Calculated properties

SiFI3 adsorbed on Si-terminated ZrSi2(021) (axes c < a < b) was studied in optB88-vdW//rev-vdW-DF2 (remark: the same calculation in rev-vdW-DF2 missed its lab check; some starts fell apart, so it may be short-lived), where its adsorbate binding energy (negative = attractive) equals -0.92 eV and its formation energy with HF(g), SiH4(g), HI(g) and H2(g) as reference species equals -4.19 eV.